Q: What does MS0 give for CaYAg2Ga4 (space group Amm2, #38)?
A: The theoretical band gap Eg is 0.0 eV.

Q: What does HSEsol give for Heusler Co2FeGe?
A: The net magnetization is 1.5 Bohr magnetons per atom.
Experimentally, it has a saturation moment per atom of 1.43 μB (L2_1).

Task: estimate the HSE06 hybrid DFT result for ordered Cd0.5Zn0.5Se0.75Te0.25 (space group C2, #5) (-0.5% biaxial strain in the (001) plane).
Answer: longest Zn bond length in the first coordination shell 2.639 Å and lattice strain Δd/d0 of the (001) planes 0.507 %

Task: estimate the r²SCAN+D3(BJ) result for montroydite (HgO) (space group Pnma, #62) (+1.5% uniaxial strain along [100], other dimensions held).
Answer: average nearest-neighbour interatomic distance 2.058 Å, distance from oxygen to the closest atom in its first coordination shell 2.058 Å and longest O bond length in the first coordination shell 2.064 Å

Task: estimate the r2SCAN meta-GGA result for TlLi2BiCl6 (space group R-3) (remark: doubtful).
Answer: V/N 29 A^3/atom

Q: What does MACE-MPA-0 (machine-learned potential) give for Sc4Sb2BiP (space group P-3m1, #164)?
A: The V/N is 24 A^3/atom.

Task: estimate the GGA-PBEsol result for MgPb2SnS4 (space group C2/m, #12).
Answer: length of lattice vector a 13.43 Å, b 4.013 Å, c lattice constant 7.009 Å, ρ 6.130 g/cm³, average nearest-neighbour interatomic distance 2.735 Å and β (conventional cell) 100.4 deg

Task: estimate the TASK result for SiBr3 (space group R-3, #148).
Answer: directional harmonic mean hole mass ⟨1/mh*⟩⁻¹ 2.754 mₑ

Q: What does GGA-PBEsol give for Pd4AuAgSn4 (space group Pm, #6)?
A: The heat of formation is -0.4 eV/atom.

Q: What does SevenNet-l3i5 (machine-learned potential) give for UCu2P2 (space group P-3m1, #164) (+2.25% biaxial strain in the (10-10) plane)?
A: The V/N is 17 A^3/atom.

Q: What does GGA-PBEsol give for RuTaO4 (space group P2/c, #13)?
A: The lowest ω_opt(Γ) (< 0 if imaginary) is -109.9 cm-1.

Task: estimate the r2SCAN meta-GGA result for MgFeIr2 (space group Fm-3m, #225).
Answer: density of states within about 0.2 eV of the Fermi energy 0.375 states/eV per atom, mean Fermi velocity ⟨vF⟩ 5.733 10⁵ m/s, spin polarization ratio near the Fermi energy 45.90 %, polycrystalline shear modulus in the Voigt-Reuss-Hill approximation 106.7 GPa, Hill-averaged Young's modulus 273.2 GPa and C11 308.4 GPa

Task: estimate the GGA-PBEsol result for Mg2Hg4Se4TeS (space group Cm, #8).
Answer: V/N 28 A^3/atom

Task: estimate the r2SCAN meta-GGA result for stannite Cu2CdSnS4 (space group I-42m) (-1% uniaxial strain along [110]).
Answer: strain energy 0.569 meV/atom and longitudinal stress in uniaxial tension (+) or compression (−) -0.796 GPa

Q: What does HSE12s give for Ba2SrCu3As3 (space group R32, #155) (R32 order with 67% unlike pairs) (remark: doubtful)?
A: The theoretical band gap Eg is 0.4 eV.

Task: estimate the DFT-LDA result for Ca5P8 (space group C2/m) (+2% biaxial strain in the (001) plane, other dimensions held).
Answer: theoretical band gap Eg 1.1 eV

Task: estimate the r2SCAN meta-GGA result for ordered KTa0.75Nb0.25O3 (space group Im-3m, #229) (-1% biaxial strain in the (111) plane).
Answer: strain energy 3.248 meV/atom and ⟨σ∥⟩ (tension positive) -3.855 GPa

Task: estimate the r2SCAN meta-GGA result for Cd4Sn3S7 (space group Imm2, #44) (on the lattice of Pb4Sn3S7).
Answer: average nearest-neighbour interatomic distance 2.735 Å and mean bond length between the Cd site and its 6 nearest neighbours 2.859 Å

Q: What does SevenNet-0 (machine-learned potential) give for Sr2MnF6 (space group Cmce, #64)?
A: The V/N is 16 A^3/atom.

Q: What does BEEF-vdW give for ordered HgSe0.8Te0.2 (space group P3m1, #156)?
A: The V/N is 33 A^3/atom.

Q: What does GGA-PBEsol give for V4PbSiN2 (space group P2/m, #10)?
A: The lowest ω_opt(Γ) (< 0 if imaginary) is 49.13 cm-1.

Task: estimate the GGA-PBEsol result for TiNbAs (space group P4/nmm).
Answer: lowest ω_opt(Γ) (< 0 if imaginary) 63.23 cm-1

Task: estimate the r2SCAN meta-GGA result for ScZrBi (space group P4/nmm, #129).
Answer: density of states within about 0.2 eV of the Fermi energy 0.861 states/eV per atom, polycrystalline shear modulus in the Voigt-Reuss-Hill approximation 32.80 GPa, Hill-averaged Young's modulus 86.67 GPa, C11 100.2 GPa, C12 66.37 GPa and C13 62.34 GPa

Q: What does r2SCAN meta-GGA give for Ni2AuIn2 (space group P3m1, #156)?
A: The C33 is 250.8 GPa, the C44 is 34.74 GPa, the Hill-averaged Poisson ratio is 0.345, the vL (polycrystal) is 4.105 km s⁻¹, the speed of sound (shear waves, polycrystal) is 1.995 km s⁻¹ and the ΘD (elastic) is 260.4 K.

Q: What does HSE06 hybrid DFT give for Y2TiMoCSi2 (space group Cm, #8) (Cm order with 33% unlike pairs)?
A: The density of states within about 0.4 eV of the Fermi energy is 0.322 states/eV per atom, the spin polarization ratio near the Fermi energy is -2.53 % and the highest spin moment of any atom is 0.675 Bohr magnetons.

Task: estimate the LAK result for NbWRu2Ni4Si10 (space group C2, #5).
Answer: density of states within about 0.4 eV of the Fermi energy 0.226 states/eV per atom

Q: What does PBEsol+SOC give for Mg2La3Sn (space group Cmmm) (+2.4% uniaxial strain along [010])?
A: The density of states within about 0.2 eV of the Fermi energy is 0.995 states/eV per atom.

Task: estimate the r2SCAN meta-GGA result for Pt2Tl3 (space group P-3m1, #164).
Answer: V/N 22 A^3/atom

Q: What does rVV10 give for CdI2-type SiS2?
A: The polycrystalline shear modulus in the Voigt-Reuss-Hill approximation is 29.60 GPa, the Hill-averaged Young's modulus is 73.08 GPa, the C11 is 186.3 GPa, the C12 is 43.77 GPa and the C13 is 9.79 GPa.

Q: What does r²SCAN-L give for V4Ir4Zn3Cu (space group I4mm, #107)?
A: The density of states within about 0.4 eV of the Fermi energy is 0.418 states/eV per atom.

Q: What does PBEsol+DMFT give for MgTiGa2 (space group P4/mmm, #123)?
A: The maximum long-time d-shell magnetic moment in the paramagnetic phase is 0.237 Bohr magnetons, the largest instantaneous d-shell magnetic moment is 1.692 Bohr magnetons and the mass enhancement factor is 1.271.

Task: estimate the rVV10 result for CAl4F6O (space group R3m, #160) (remark: without LO-TO splitting).
Answer: highest optical phonon frequency at Γ 1994 cm-1